Rh4Sn3Sb (space group Pm, no. 6)
functional: r²SCAN
interband contribution to ε2 at 3 eV: 12
interband contribution to ε2 at 5 eV: 11

ScHfZn2 (space group P4/mmm)
functional: r²SCAN
reflectivity for light of wavelength 450 nm: 50 %
reflectivity for light of wavelength 550 nm: 53 %
reflectivity for light of wavelength 633 nm: 52 %
reflectivity for light of wavelength 650 nm: 52 %

Ni3Cu4Ge2 (space group P-62m, no. 189)
functional: r²SCAN
Ni 3d electron count per atom (filled states): 8.9
normalized first moment of the occupied Ni 3d projected density of states about EF: -1.94 eV
Cu 3d electron count per atom (filled states): 9.8
normalized first moment of the occupied Cu 3d projected density of states about EF: -3.31 eV
Ge 4s electron count per atom (filled states): 1.4
normalized first moment of the occupied Ge 4s projected density of states about EF: -9.93 eV

Ba4Mg (space group I4/mmm, no. 139)
functional: r²SCAN
heat of formation: -0.03 eV atom⁻¹

C20S2F14 (space group C2/m)
functional: HSE06
theoretical bandgap: 2.68 eV

AgInGeS4 (space group I-4)
functional: r2SCAN+rVV10 shifted to the HSE06 gap
optical absorption edge at 1 μm⁻¹ (direct transitions only): 2.85 eV
theoretical absorption onset relative to the band gap: 0.09 eV
optical absorption edge at 10 μm⁻¹ (direct transitions only): 3.55 eV
direct optical absorption coefficient α at λ = 589 nm: 0.00 per μm
photovoltaic efficiency limit of a 0.5 μm film from direct optical transitions: 6.1 %

TiTaO4 (space group I4_1md, no. 109)
functional: r2SCAN+U
maximum integrated spin magnetization within an atomic sphere: 0.68 μ_B
min E(other magnetic orders) − min E(altermagnetic orders): -11 meV per magnetic atom

Li5Pt2H9 (space group I4/mcm, no. 140)
functional: HSE06
theoretical bandgap: 0.74 eV

Ba4Ir3NbO12 (space group R-3m, no. 166)
functional: r²SCAN
Ba 5p electron count per atom (filled states): 5.9
normalized first moment of the occupied Ba 5p projected density of states about the VBM: -12.30 eV
Ir 5d electron count per atom (filled states): 6.8
normalized first moment of the occupied Ir 5d projected density of states about the VBM: -3.79 eV
Nb 4d electron count per atom (filled states): 2.6
normalized first moment of the occupied Nb 4d projected density of states about the VBM: -5.26 eV

alpha-(O2)AuF6
functional: r2SCAN+rVV10 shifted to the HSE06 gap
n∞: 2.08
ε_inf: 4.33
real part of the complex refractive index at 589 nm: 2.44
birefringence in the long-wavelength limit: 0.453
birefringence at 589 nm: 1.475
optical absorption edge at 1 μm⁻¹ (direct transitions only): 1.80 eV

BaLa2In2 (space group P4/mbm)
functional: r²SCAN
size of the La NMR quadrupolar coupling CQ: 42.9 MHz
highest NQR transition frequency for La: 8.45 MHz
electric field gradient Vzz at In: -13.1 ×10²¹ V/m²
electric field gradient asymmetry η at the indium nucleus: 0.88
size of the In NMR quadrupolar coupling CQ: 245 MHz
highest NQR transition frequency for In: 38.2 MHz

HfCuSi (space group Pnma)
functional: r²SCAN
real part of the dielectric function at 633 nm: 7.8
Im(ε) at 633 nm: 19

YAu2Ga2 (space group P4/nmm)
functional: r²SCAN
shear modulus G: 27.7 GPa
modulus of elasticity: 76.7 GPa
lateral contraction ratio ν: 0.38
density ρ: 10.6 g/cm³
hydrostatic bulk modulus: 110 GPa
universal anisotropic index: 0.56

MgAg6Au (space group P4/mmm)
functional: r²SCAN
Ag-4d N(EF) per eV per Ag atom: 0.035
Au-5d N(EF) per eV per Au atom: 0.065

SrCu3Hf4O12 (space group Im-3, no. 204)
functional: r²SCAN
∂Eg/∂p: 3.3 meV/GPa
theoretical band-gap deformation potential dE_g/d ln V: -0.68 eV
theoretical hydrostatic deformation potential of the lowest direct gap (dE/d ln V): -0.55 eV
d(log moment)/d(log volume): 0.13
hydrostatic bulk modulus: 209 GPa

HgGe2S2 (space group R-3m, no. 166)
functional: HSE06
theoretical bandgap: 0.45 eV

Ba2MgIn4Sn3 (space group P-4m2)
functional: r²SCAN
volume-normalised absorption cross-section of a small spherical particle in water over 400–700 nm: 14 μm²/μm³
volume-normalised absorption cross-section of a small spherical particle in water over 700–1350 nm: 4.3 μm²/μm³

Ba4SrSn5O15 (space group R-3m, no. 166)
functional: r²SCAN
shortest Sn–O distance: 2.05 Å
shortest Sr–O distance: 2.87 Å
shortest Ba–O distance: 2.89 Å

La3Y (space group Cmmm, no. 65)
functional: r²SCAN
resistivity × MFP, worst axis: 15.0 ×10⁻¹⁶ Ω m²

Ca2MnGeO6 (space group P21/c)
functional: r2SCAN+U
elastic constant C46: -4.3 GPa

NaLiCa2F6 (space group R3, no. 146)
functional: r2SCAN shifted to the HSE06 gap
optical absorption edge at 1 μm⁻¹ (direct transitions only): 9.22 eV
theoretical absorption onset relative to the band gap: 0.03 eV
optical absorption edge at 10 μm⁻¹ (direct transitions only): 9.65 eV
direct optical absorption coefficient α at λ = 589 nm: 0.00 per μm
photovoltaic efficiency limit of a 0.5 μm film from direct optical transitions: 0.0 %

CaMnRhSi2 (space group I-4m2)
functional: r²SCAN
electric field gradient Vzz at Ca: -1.30 ×10²¹ V/m²
electric field gradient asymmetry η at the calcium nucleus: 0.00
size of the Ca NMR quadrupolar coupling CQ: 1.28 MHz
highest NQR transition frequency for Ca: 0.275 MHz
electric field gradient Vzz at Mn: 1.18 ×10²¹ V/m²
electric field gradient asymmetry η at the manganese nucleus: 0.00

niobium(IV) oxychloride (NbOCl2) (space group C2/m, no. 12)
functional: HSE06
theoretical smallest valence-to-conduction band separation at the same k-point: 1.74 eV
theoretical E_gap with SO coupling: 1.64 eV

CaCu4Zn4 (space group I4/m, no. 87)
functional: r²SCAN
Ca-3d N(EF) per eV per Ca atom: 0.55
Cu-3d N(EF) per eV per Cu atom: 0.088
Zn-3d N(EF) per eV per Zn atom: 0.008